Simulation summary

tungsten atom in place of scandium at the Σ5 [001](310) symmetric tilt grain boundary in L12 Al$_{3}$Sc, substituting for Sc 2.2 Å from the boundary plane, one solute atom per 1.06 nm² by r²SCAN (remark: not checked against measurements) -> segregation energy from a substitutional site in bulk Al3Sc (negative if bound) -0.35 eV